DFT results

an SnS-type monolayer of SnS, at +2% strain along the zigzag axis with the other axis held, in a form with the polar displacement turned along the zigzag axis, on the polar form's lattice by LDA (remark: not checked against measurements; the polar form has no barrier to reversal) → energy difference ΔE relative to the polar phase -3.62 meV per 4-atom cell
SnS-type GeSe monolayer, in a form with the polar displacement turned along the zigzag axis, on the polar form's lattice by PBEsol (remark: not checked against measurements) → energy difference ΔE relative to the polar phase 23.16 meV per 4-atom cell